First-principles data

Compound & Space group & Method & Result \\
\hline
Tl$_3$CuZn$_2$F$_9$ & C2/m, No. 12 & r2SCAN+U & per-atom electron population of the occupied Tl(6s) states 1.9; VBM-referenced center of mass of the occupied Tl 6s partial DOS -1.88 eV; per-atom electron population of the occupied Tl(6p) states 0.5; VBM-referenced center of mass of the occupied Tl 6p partial DOS -3.55 eV; per-atom electron population of the occupied Cu(3d) states 9.1; VBM-referenced center of mass of the occupied Cu 3d partial DOS -3.63 eV \\
Hf$_2$Zn$_3$Ga$_3$ & Pmmm, No. 47 & r2SCAN & per-atom electron population of the occupied Hf(5d) states 3.7; centre of gravity of the occupied Hf 5d states with respect to the Fermi energy -2.51 eV; per-atom electron population of the occupied Zn(3d) states 9.9; centre of gravity of the occupied Zn 3d states with respect to the Fermi energy -7.66 eV; per-atom electron population of the occupied Ga(4s) states 1.2; centre of gravity of the occupied Ga 4s states with respect to the Fermi energy -7.01 eV \\
CsInSn$_2$F$_8$ & P$\bar{1}$, No. 2 & r2SCAN & per-atom electron population of the occupied Cs(5p) states 5.9; VBM-referenced center of mass of the occupied Cs 5p partial DOS -6.49 eV; per-atom electron population of the occupied In(5s) states 0.4; VBM-referenced center of mass of the occupied In 5s partial DOS -6.40 eV; per-atom electron population of the occupied In(5p) states 0.6; VBM-referenced center of mass of the occupied In 5p partial DOS -4.59 eV \\
HfTiAs$_2$ & P$\bar{3}$m1, No. 164 & r2SCAN & per-atom electron population of the occupied Hf(5d) states 3.1; per-atom electron population of the occupied Ti(3d) states 2.9; centre of gravity of the occupied Ti 3d states with respect to the Fermi energy -2.43 eV; per-atom electron population of the occupied As(4s) states 1.5; centre of gravity of the occupied As 4s states with respect to the Fermi energy -11.75 eV; per-atom electron population of the occupied As(4p) states 3.8 \\
Ba3(BO3)P & P63/mmc & r2SCAN & per-atom electron population of the occupied O(2p) states 5.1; VBM-referenced center of mass of the occupied O 2p partial DOS -4.24 eV \\
CuIn$_3$Ga$_3$Ge$_2$ & P$\bar{6}$2m, No. 189 & r2SCAN & per-atom electron population of the occupied Ga(4s) states 1.3; centre of gravity of the occupied Ga 4s states with respect to the Fermi energy -5.53 eV; per-atom electron population of the occupied Ga(4p) states 1.9; centre of gravity of the occupied Ga 4p states with respect to the Fermi energy -4.29 eV; per-atom electron population of the occupied Ge(4s) states 1.5; centre of gravity of the occupied Ge 4s states with respect to the Fermi energy -7.96 eV \\
Nb$_4$VNi$_4$P$_4$ & I4/m, No. 87 & r2SCAN & per-atom electron population of the occupied P(3p) states 3.7; centre of gravity of the occupied P 3p states with respect to the Fermi energy -5.53 eV \\
LiBaNpF$_8$ & P1, No. 1 & r2SCAN+U & per-atom electron population of the occupied Ba(5p) states 5.9; VBM-referenced center of mass of the occupied Ba 5p partial DOS -9.38 eV; per-atom electron population of the occupied Np(6d) states 1.3; VBM-referenced center of mass of the occupied Np 6d partial DOS -3.70 eV; per-atom electron population of the occupied Np(5f) states 3.3; VBM-referenced center of mass of the occupied Np 5f partial DOS -1.53 eV \\
Zr$_3$Fe$_4$Ge$_2$Si$_2$ & Immm, No. 71 & r2SCAN & per-atom electron population of the occupied Ge(4p) states 3.1; centre of gravity of the occupied Ge 4p states with respect to the Fermi energy -3.38 eV; per-atom electron population of the occupied Si(3p) states 3.2; centre of gravity of the occupied Si 3p states with respect to the Fermi energy -3.79 eV \\
Li$_6$UTi$_2$N$_6$ & P$\bar{3}$1m, No. 162 & r2SCAN & per-atom electron population of the occupied N(2p) states 4.3; centre of gravity of the occupied N 2p states with respect to the Fermi energy -4.04 eV \\
Sc5Co4Sn & P4/mmm & r2SCAN & per-atom electron population of the occupied Sn(5p) states 3.1; centre of gravity of the occupied Sn 5p states with respect to the Fermi energy -3.26 eV \\
Rb$_2$Na$_2$CeO$_4$ & C2/m, No. 12 & r2SCAN & per-atom electron population of the occupied Rb(4p) states 5.9; VBM-referenced center of mass of the occupied Rb 4p partial DOS -10.10 eV; per-atom electron population of the occupied Ce(5d) states 1.5; VBM-referenced center of mass of the occupied Ce 5d partial DOS -1.61 eV; per-atom electron population of the occupied Ce(4f) states 0.9; VBM-referenced center of mass of the occupied Ce 4f partial DOS -0.48 eV \\